| Formula | Space group | System | Theory | Remark | Result |
|---|---|---|---|---|---|
| Pt8In2P | Cmmm | Ga substituting for In, 1 in 6 | HSE06 | doubtful: it includes the strain energy of another functional's geometry | energy of substitution -0.1 eV |
| Sc₄FeRh₃ | I4/mmm | (100) facet, 8.9 Å film | PBEsol | - | N(E) within ~0.2 eV of EF 0.823 states/eV per atom; near-EF spin polarization -32.33 %; largest local spin magnetic moment μ_spin 2.156 μ_B |